Computed values

At the HSE06 on r2SCAN geometries level, interstitial Mg at the Lomer edge dislocation in Si (space group No. 227) (Burgers vector 1/2⟨110⟩, line along ⟨110⟩, glide plane (001), core structure: 5/7 ring, one defect per 15.4 Å of line) (remark: not checked against measurements; the crystal between the cell's cores is strongly sheared) shows a most stable charge state (at the core, Fermi level at mid-gap) of 1 e, a most stable charge state (in the bulk, Fermi level at mid-gap) of 2 e, a transition level above the bulk valence band (+2/+1, at the core) of 0.41 eV, a transition level above the bulk valence band (+1/0, at the core) of 0.72 eV and a transition level above the bulk valence band (+2/+1, in the bulk) of 0.92 eV.
According to HSE06 on r2SCAN geometries, interstitial Na at the Si core of the basal 90° Shockley partial in SiC (space group No. 186) (4H polytype, Burgers vector 1/3⟨1-100⟩, line along ⟨11-20⟩, glide plane (0001), core structure: glide set, with the double-period reconstruction, one defect per 12.3 Å of line) (remark: not checked against measurements) has a most stable charge state (at the core, Fermi level at mid-gap) of 1 e and a most stable charge state (in the bulk, Fermi level at mid-gap) of 1 e.